Computed values

Mg1 Np2 Rb2 Se6 (C2/m), 237Np Mössbauer spectroscopy by r2SCAN+rVV10 -> δIS (Np, rel. to NpAl₂) -2 mm/s
Rb2NpSnSe4 (P2/m), 237Np Mössbauer spectrum by r2SCAN+rVV10 -> δIS (Np, rel. to NpAl₂) 3 mm/s